First-principles data

According to rev-vdW-DF2, the reaction CH3CH2I* → C2H5* + I* on Ru(0001) precovered with 1.9 chd per nm² (1.59 nm² cell, chd: 1,3-cyclohexadiene) (remark: this method missed its lab check on clean surfaces' barriers; the clean surface's cell may differ in width; further bonds break past the saddle) has a TS energy shift, covered minus clean surface, gas-referenced of 0.23 eV.